Calculated properties

We ran r²SCAN+rVV10 on amorphous Si62Al26Mg12 oxide (remark: a learned potential made the glass) and found that its density is 2.442 g/cm³, its Young's modulus is 81.5 GPa, its mean coordination of the cations is 4.15, its mean bond length is 1.721 Å and its formation energy is -3.00 eV/atom. We ran r²SCAN with HSE06's shift on amorphous germanium-silicon-selenium (26 at.% Ge, 34 at.% Si and 40 at.% Se) (remark: a learned potential made the glass; this method failed a lab check: Tauc gap, between like materials) and found that its calculated Tauc gap is 1.14 eV. We ran r²SCAN with HSE06's shift on amorphous Sb19Ge14Te36S31 (remark: a learned potential made the glass; this method failed a lab check: Tauc gap, between like materials) and found that its calculated Tauc gap is 1.15 eV. We ran r2SCAN on amorphous silicon-tellurium-selenium (48 at.% Si, 23 at.% Te and 29 at.% Se) (remark: a learned potential made the glass) and found that its static dielectric constant is 8.56.